Simulation summary

## B4 zinc(II) oxide, carriers: electrons
PBEsol, with HSE06's band energies results
HSE06 electron DOS effective mass: 0.25 m_e